First-principles data

crystal & case & functional & remark & quadrupole coupling C_Q of ¹⁷O [MHz] & field-gradient asymmetry η \\
\hline
amorphous phase of InGaZnO$_4$ (3 K/ps quench) & O atom (bonded to 1 In, 1 Ga and 1 Zn; 2.97 Å from the defect) at an O vacancy (charge 0; the missing O was bonded to 2 In and 1 Zn; nearest metals Zn at 1.6 Å, In at 1.9 Å, In at 1.9 Å, Ga at 3.3 Å and Zn at 3.6 Å) & DFT (r2SCAN) & such values missed their lab check; a learned potential made the glass & 5.64 & 0.22 \\